* N_O in low-density a-InGaZnO4 (4.75 g/cm³), O site, original bond lengths Ga–O 1.88 Å, Zn–O 2.01 Å, In–O 2.26 and 2.45 Å: HSE (remark: a learned potential made the glass; not checked against measurements, and a related check on crystals missed; the RPA puts such levels lower in energy; one site in one model) transition level below conduction band (+1/-1) 0.78 eV